First-principles data

AcZn2VN4 (I-42m) (-2% uniaxial strain along [001]) was studied in MACE-MPA-0+D3(BJ) (machine-learned potential), where its volume equals 13 A^3/atom. Within vdW-DF-cx, rhombohedral Sr2SBr2 (R-3m) is found to have a ΔEf of -2.5 eV atom⁻¹. hexagonal molybdenum vanadium selenide MoVSe4 (P-6m2) (on the lattice of MoVS4) was studied in r²SCAN+rVV10, where its magnetization M equals 0.2 Bohr magnetons per atom. orthorhombic Li6TePo2 (Immm) was studied in optB86b-vdW, where its reciprocal of the direction-averaged inverse hole effective mass equals 0.402 m₀. trigonal titanium phosphide Ti6P (P-31m) was studied in DFT (PBEsol) (remark: without LO-TO splitting), where its ω_max(Γ) equals 479 cm^-1. PbN3Cl (P21/m) (+0.8% uniaxial strain along [001]) was studied in hybrid DFT (HSE06), where its calculated band gap equals 3.8 eV. Within rVV10, monoclinic SbNTe (P2_1/c) is found to have a calculated Eg (direct) of 0.802 eV. Within DFT (PBEsol), tetragonal molybdenum hydride Mo2H (I4_1/amd) is found to have a min. optical phonon freq. at Γ (imag. as negative) of 94.88 cm^-1. orthorhombic Ti4TaV3Mn2 intermetallic (Amm2) (+3% uniaxial strain along [100], other dimensions held) was studied in DFT (r2SCAN), where its average nearest-neighbor distance ⟨dNN⟩ equals 2.559 Å, its shortest V–neighbor distance in the first coordination shell equals 2.478 Å and its maximum first-shell V–neighbour separation r_max equals 3.314 Å. Within DFT (PBEsol), tetragonal Sc2AgAsSe2 (I-4m2) (+2% uniaxial strain along [100]) is found to have a strain energy Es of 0.733 meV/atom and a σ (uniaxial, tension positive) of 0.427 GPa. tetragonal Zn4CdSTe4 (I-4) was studied in MACE-MPA-0 (machine-learned potential), where its ΔEf equals -0.5 eV atom⁻¹. triclinic HgHI (P1) was studied in HSE06+D3(BJ), where its ΔEf equals -0.3 eV atom⁻¹.